{"formula": "kusachiite (copper bismuth oxide)", "case": "(001) facet", "xc": "r²SCAN+rVV10", "surface energy σ [J/m²]": 0.7}
{"formula": "KNb3O8", "sg": "Cmcm", "xc": "DFT (r2SCAN)", "maximum phonon frequency ω_max at the Gamma point (no NAC) [cm-1]": 993, "dS/dΩ of the strongest Raman line within 700–1400 cm⁻¹ [10⁻⁹ per cm and steradian]": 227.9, "peak area of the strongest Raman mode in the 700–1400 cm⁻¹ region normalized to the area of the entire spectrum [%]": 14, "differential Raman cross-section per unit volume summed over all non-LO lines between 700 and 1400 cm⁻¹ [10⁻⁹ per cm and steradian]": 431.3}
{"formula": "PrGaTe2", "sg": "P21/m", "xc": "hybrid DFT (HSE06)", "remark": "4f levels left out", "calculated lowest direct bandgap [eV]": 1.38}
{"formula": "W3Ca2O8(010) surface", "sg": "Cm, No. 8", "xc": "r²SCAN+U", "remark": "perhaps lowered by a distortion", "surface energy σ [J/m²]": 1.7}
{"formula": "Ga2SiO4F2", "sg": "Pnma, No. 62", "case": "temperature: 300, mass of: Si, mass: 72.6", "xc": "Boltzmann equation in r²SCAN, with Si's mass set to 72.6", "directionally averaged κL at 300 K from the r2SCAN phonon BTE with one element's mass altered [W/(m·K)]": 13.27, "lattice thermal conductivity along the most conductive direction at 300 K (BTE, r2SCAN, atomic mass of one element changed) [W/(m·K)]": 14.02, "r2SCAN BTE phonon thermal conductivity κph in the direction of poorest heat conduction at 300 K, with one element assigned a different mass [W/(m·K)]": 12.21, "lattice thermal conductivity anisotropy κ_max/κ_min at 300 K with one element's mass changed (BTE, r2SCAN)": 1.15, "orientationally averaged lattice thermal conductivity κl at 300 K with monoisotopic elements and mass substitution on one species (Peierls–Boltzmann equation, r2SCAN) [W/(m·K)]": 13.35, "mean phonon Γ/ω at 300 K (r2SCAN BTE, atomic mass of one species altered) [%]": 1.37}
{"formula": "Ti3Cd2O8(0001) surface", "sg": "P63mc, No. 186", "xc": "DFT (r2SCAN)", "remark": "may be polar", "surface energy σ [J/m²]": 0.9}
{"formula": "apatite-type Sr10P6O24S", "xc": "DFT (r2SCAN)", "magnetization M [Bohr magnetons per atom]": 0.0}
{"formula": "GdCa3Te4", "sg": "R-3m, No. 166", "xc": "DFT (r2SCAN)", "largest local moment [Bohr magnetons]": 7.15, "μ_0M_s [T]": 0.00, "abs(P(EF)) [%]": 0.00, "energy gain of the FM state over the most stable alternative spin configuration [meV per magnetic atom]": -11}
{"formula": "Pt2NiCo", "sg": "P4/mmm, No. 123", "xc": "DFT (PBEsol)", "smallest principal value of the phonon-limited resistivity tensor at 300 K [μΩ cm]": 4.10, "mean spin polarization of the phonon-limited electrical conductivity [%]": 70, "magnitude of the mean phonon-limited current spin polarization [%]": 70, "maximum spin polarization of the phonon-limited current over all directions [%]": 71}
{"formula": "LuMgAg", "sg": "P-62m", "xc": "DFT (r2SCAN)", "theoretical density [g/cc]": 7.64, "ΔE vs. competing phases [meV per atom]": -10, "cohesive energy Ec [eV atom⁻¹]": 3.21, "DOS(EF) [per eV per atom]": 0.71}
{"formula": "ZrTeS", "sg": "P-3m1", "xc": "hybrid DFT (HSE06)", "calculated Eg [eV]": 0.0}
{"formula": "Nb2MgN3", "sg": "P63/mcm, No. 193", "xc": "DFT (r2SCAN)", "theoretical density [g/cc]": 6.77, "ΔE vs. competing phases [meV per atom]": -92, "cohesive energy Ec [eV atom⁻¹]": 6.20, "DOS(EF) [per eV per atom]": 0.01}